3C-SiC (space group F-43m) with 1.56% of the Si atoms replaced by V (7.6×10²⁰ cm⁻³), ordered array of charge-neutral dopants, undoped r2SCAN cell parameters, dopant point group -42m; DFT (r2SCAN) (remark: not checked against measurements; another form is close in energy, and other methods may prefer it); calculated bandgap variation arising from impurity-induced lattice strain alone: 0.002 eV